Calculated properties

a (101)-oriented Al2CuSe4 surface (I-42m) (4.8 Å slab) was studied in LDA, where its vacuum work function equals 5.95 eV.
Within r²SCAN, Pt2RbSe3 (R-3m) is found to have an average electron effective mass of 0.38 m0.
Within HSE, Pb substituting for Cd in chalcopyrite CdGeAs2 (I-42d) (1 in 8) is found to have a computed HOMO-LUMO gap of 0.000 eV.
Within PET-OMat-S (machine-learned potential), CuAu5 (Cmmm) is found to have a volume per atom of 17.0 Å³/atom.
Within GGA-PBEsol, a neutral aluminum vacancy (site 2 of 2) in Al3MnV12 (Pmmm) (supercell of 32 atoms) is found to have a density of states N(E) averaged over approximately E_F ± 0.4 eV of 1.216 states/eV per atom.
a (11-20)-oriented SnSrTeO6 surface (P312) (8.0 Å slab) was studied in r²SCAN, where its γ_surf equals 1.37 J m-2.
Within r²SCAN, Li substituting for Mg (site 1 of 3) in Mg3Zr2Ga3 (Pmmm) (1 in 12) is found to have a cell parameter a of 4.013 Å, a b lattice parameter of 4.226 Å, a cell parameter along the c axis of 8.733 Å, a doped-site bond distance d_avg, averaged over the 12 nearest neighbours of 2.963 Å and a change in cell volume per atom of -0.519 %.
Within HSE, tin-site phosphorus in α-PbO2-type tin dioxide (1 of 8 replaced) (remark: doubtful: it includes the strain energy of another functional's geometry) is found to have a substitution energy of 2.02 eV.
Hafnium-site zirconium in Zn3Hf3N (Fd-3m) (1 of 12 replaced) was studied in r²SCAN, where its cell parameter a equals 11.95 Å, its doped-site bond distance d_avg, averaged over the 2 nearest neighbours equals 2.268 Å and its change in cell volume per atom equals 0.301 %.
A film with its surfaces parallel to the (111) planes of Tl3Yb (approximately 8 Å thick, with Pt on the outermost Tl sites) was studied in HSE (remark: doubtful), where its density of states N(E) averaged over approximately E_F ± 0.2 eV equals 0.354 states/eV per atom.
Al4InCd3Sc4Ag4 (Immm) was studied in PET-MAD-S 1.6 (machine-learned potential), where its volume per atom equals 19.3 Å³/atom.
MoV5 (C2/m) was studied in optB86b-vdW, where its density of states N(E) averaged over approximately E_F ± 0.2 eV equals 1.462 states/eV per atom.
Oxygen-site chlorine (site 2 of 2) in NaFeO2 (sodium ferrite) (Pc) (1 of 16 replaced) was studied in LDA (remark: doubtful: it includes the strain energy of another functional's geometry), where its substitution energy equals 2.22 eV.
Within r²SCAN, a neutral sulfur vacancy in SrS2 (strontium disulfide) (C2/c) (supercell of 24 atoms) is found to have an average outward displacement of the defect's nearest neighbors of -0.367 Å and a maximum atomic displacement in the host lattice of 0.375 Å.
Within r²SCAN, Al substituting for Zn in Ni6Zn2C (Fm-3m) (1 in 8) (remark: doubtful) is found to have a substitution energy of -0.99 eV.
Within LDA, a neutral germanium vacancy (site 1 of 4) in GaMn6ScGe5 (P-6m2) (supercell of 39 atoms) (remark: doubtful) is found to have a cell spin magnetic moment of 32.01 μB.